Computed values

Within PBEsol, diffusion of Zn along the boundary of a Σ7 (321)[-111] symmetric tilt bicrystal of fcc Rh (remark: the same calculation in r2SCAN missed its lab check) is found to have an energy barrier for migration along [-111] of the pair formed by Zn on a Rh site and a Rh vacancy of 1.05 eV, an energy barrier for migration along [1-45] of the pair formed by Zn on a Rh site and a Rh vacancy of 1.05 eV and an activation energy for migration of the Zn interstitial or interstitialcy along [-111] of 1.69 eV.